Simulation summary

trigonal Sc2Cd2O (P-3m1, #164) | r²SCAN+rVV10 | volume: 17.3 Å³/atom